Formula, Symmetry, System, Functional, Remark, Result
alpha-aluminum oxide, -, "carbon-yttrium pair (C_{O}–Y_{Al}), charge +3, spin 1/2, about C1 symmetry, nucleus: O with 3 Al at 1.81 to 1.92 Å and 1 Y at 2.48 Å, 2.6 Å from the atom with the most spin", HSE06, -, oxygen-17 hyperfine interaction tensor eigenvalue closest to zero -3.82 MHz; ¹⁷O principal hyperfine coupling constant (middle by magnitude) -4.13 MHz; largest-magnitude principal value of the ¹⁷O hyperfine tensor -15.3 MHz; core contribution to the ¹⁷O Fermi contact term 2.60 MHz
silica, -, "knocked-on oxygen atom, α-quartz structure, PKA coordinated by 2 Si, 180-atom supercell, T = 0 K, recoil directed toward a bonded neighbor ~3° off that bond axis, 3° from the direction to a bonded atom and 71° from the c axis, impact parameter 0.1 Å to the Si atom 1.6 Å ahead", r2SCAN molecular dynamics, -, greatest distance of the primary recoil atom from its original site for an initial kinetic energy of 11.9 eV 0.50 angstrom; greatest distance of the primary recoil atom from its original site for an initial kinetic energy of 14.3 eV 0.65 angstrom; greatest distance of the primary recoil atom from its original site for an initial kinetic energy of 17.2 eV 0.83 angstrom; greatest distance of the primary recoil atom from its original site for an initial kinetic energy of 20.6 eV 0.99 angstrom; greatest distance of the primary recoil atom from its original site for an initial kinetic energy of 24.8 eV 1.16 angstrom; greatest distance of the primary recoil atom from its original site for an initial kinetic energy of 29.7 eV 1.32 angstrom
perovskite SrTiO3/SrHfO3 (001) superlattice, -, "(3,1) stacking, σ = 0, Pc, pseudocubic setting, a ≤ b, single domain, 0 K, clamped (fixed-strain) response", r2SCAN+rVV10 with PBEsol's Born charges and ε∞, "this method missed its lab check; functionals disagree on how polar it is; the cell is polar, so this may be a frozen ferroelectric's response; its symmetry isn't settled; omits the quantum motion that keeps real SrTiO3 non-polar", "effective dielectric permittivity across the layers for a field swing of ±1 MV/cm 75.8; polarization change ΔP from a field of 1 MV/cm perpendicular to the layers, in the stiffer sense 6.58 μC/cm²; stored energy density at 1 MV/cm applied perpendicular to the layers, stiffer field sense 3.27 J/cm³; polarization response to 1 MV/cm along the superlattice normal, in the softer sense 6.65 μC/cm²; energy density stored by a 1 MV/cm field perpendicular to the layers, in the softer (more polarizable) sense 3.30 J/cm³"
Cl loss from adsorbed CoCl2 to give CoCl* and Cl* on Al/Co-terminated CoAl(110) with 14.3 atoms/nm² of predeposited Al, -, slab area 0.91 × 10⁻¹⁴ cm² per cell, harmonic transition-state theory on r2SCAN+rVV10//rev-vdW-DF2, "the same calculation in rev-vdW-DF2 missed its lab check on clean surfaces' barriers; the surface itself rearranges; an adsorbed state may be short-lived; the slab's lower magnetic state isn't used; may be off by tenths of an eV, from the treatment of spin", log10 of the backward rate constant in site⁻¹ s⁻¹ at 300 °C and unit coverages 9.6
the gas-phase ligand exchange Ir(Me-amd)(CO)2 + AlCl3 → IrCl(CO)2 + Al(Me-amd)Cl2, -, "Me-amd: N,N'-dimethylacetamidinate", r2SCAN-D4//ωB97X-D3(BJ), not checked against measurements, "ΔHTS (298 K, singlet, step 1 of 2, vs. separated reactants) -115.3 kJ/mol"
"Si(100)-(2×1), with one H on each dimer atom", -, "reaction Si-H* + Co(iPr-amd)2 → Si-Co(iPr-amd)* + HiPr-amd (ligand exchange on a hydrogen-ended surface; iPr-amd = N,N'-diisopropylacetamidinato), 1.18 nm² cell", transition-state theory on HSE06-D3(BJ)//r2SCAN+rVV10, not checked against measurements; crowded by its periodic images; the products lie above the transition state, log10 of the rate constant in s⁻¹ from the adsorbed state at 100 °C 4.5; log10 of the rate constant in s⁻¹ from the adsorbed state at 200 °C 6.3; log10 of the rate constant in s⁻¹ from the adsorbed state at 300 °C 7.5; log10 of the rate constant in s⁻¹ from the adsorbed state at 400 °C 8.3
amorphous Ga2O3, -, "O atom (bonded to 4 Ga; to 3 Ga without the defect; 3.75 Å from the defect) at an O vacancy (charge +2; the missing O was bonded to 3 Ga; nearest metals Ga at 2.2 Å, Ga at 2.5 Å, Ga at 2.5 Å, Ga at 3.0 Å and Ga at 3.6 Å)", LAK on r2SCAN geometries, such values missed their lab check; a learned potential made the glass, C_Q(¹⁷O) 3.07 MHz
gaseous WF4(OH), -, name: tetrafluoro(hydroxo)tungsten, CCSD(T)//ωB97X-D3(BJ), not checked against measurements, IP_vert 9.22 eV; ionization energy (adiabatic) 8.59 eV; vertical electron affinity 1.34 eV
bare monoclinic HfO2(-111), -, "surface Hf atom (bonded to 6 O and H; 1.4 Å below the adsorbate-free surface's top heavy atom; one of 3 alike) beside intact adsorbed Si2H6, coverage 0.76 per nm²", r2SCAN ΔSCF on r2SCAN+rVV10 geometries, "its lab check passed, but had no case like this; at best metastable, as a reacted form is lower; less sure for a transition metal in a compound", Hf 4f7/2 BE shift from the substrate signal 0.00 eV; Hf 4f7/2 initial-state shift vs. the substrate line 0.03 eV; final-state contribution to the Hf 4f7/2 core-level shift relative to the substrate peak -0.03 eV
copper, "Fm-3m, #225", "Mo randomly substituted for Cu, defect-to-lattice-site ratio 5.8:100, initial spin moments aligned parallel", LDA on PBEsol geometries, relaxed without spin, average magnitude of the atomic magnetic moments 0.00 μ_B; largest local magnetic moment magnitude 0.00 μ_B
2H-aluminum nitride, -, "platinum on the aluminum site, charge -1, spin 1, about Cs symmetry, nucleus: Pt with 4 N at 2.11 to 2.17 Å, part of the defect and with the most spin", PBEsol on HSE06 geometries, -, spin-up minus spin-down electron count in the atom's Voronoi cell 1.002 electrons
clean W(110), -, "Cl atom (in Cl2Ti; bonded to Ti, and to W of the surface; one of 2 alike) of the adsorbed product of the step TiCl3* → TiCl2* + Cl* (earlier: TiCl4 dissociates at its bond to Cl), adsorption density 0.88 nm⁻²", PBEsol ΔSCF on r2SCAN+rVV10 geometries, not checked against measurements; the product may have lower forms, "Cl 2p3/2 BE shift (after adding the work function of the surface without adsorbates, reference: Cl attached to Ti in TiCl4 vapor) -2.15 eV"
In on Si's site near the interface of amorphous SiO2 on amorphous InGaZnO4, -, "0.9 Å into the amorphous SiO2 from interface 2, at a site bonded to 4 O", TASK, one site in one model; includes a wider rearrangement of the stack; involves a charge at which the stack's own anions bond to each other; not converged with the cell's size; the same calculation in HSE06 missed its lab check, effective Hubbard correlation energy U of the defect at charge 0 1.18 eV
individual Mg atom on the (0001) surface of Hf, -, -, PBEsol, the same calculation in r2SCAN+rVV10 missed its lab check on barriers, hopping barrier along the easiest diffusion direction 0.091 eV
amorphous oxide of In and Ga in the atomic ratio 1:5, -, "In atom (bonded to 6 O; 2.61 Å from the defect) at interstitial H (charge +1; as a hydroxyl; nearest metals Ga at 2.3 Å, In at 2.6 Å, Ga at 2.7 Å, In at 2.9 Å and In at 2.9 Å)", r2SCAN, "such values missed their lab check, which had only other elements; a learned potential made the glass", indium-115 quadrupolar coupling C_Q -156 MHz; asymmetry parameter η of the electric field gradient tensor 0.82
reaction Rh(acac)(cod)* + O* → Rh(CH3C(O)CHC(CH2)O)(cod)* + OH* on Rh(111) precovered with 7.6 O per nm², -, "1.57 nm² cell, acac: acetylacetonate, cod: 1,5-cyclooctadiene", rev-vdW-DF2, "this method missed its lab check on clean surfaces' barriers; the layer rearranges into a higher form than its reference, and a lower one may exist; the layer has a lower arrangement that the search missed; the search may have missed a lower arrangement of the layer", activation energy relative to the separately adsorbed reactants 1.34 eV